dmitryivanovite (monocalcium aluminate), Al(2p3/2) photoemission peak | HSE06 | binding energy from the valence band top 70.24 eV